DFT results

With r2SCAN+U ΔSCF, scaled to measurement, we obtain for Sr2AlSi2O6N (P-421m) an estimated lowest 4f→5d absorption energy of Ce³⁺ of 3.74 eV.